| Formula | Symmetry | Method | Magnetic moment [μB/atom] |
|---|---|---|---|
| RbZnAlP₂ | P3m1 | r2SCAN | 0.00 |
| Ba₂N | P-3m1 | r2SCAN | 0.00 |
| Tl₂BaSe₂ | R-3m | optB88-vdW | 0.00 |
| Li₃ClF₆ | C2/m | HSE06 | 0.00 |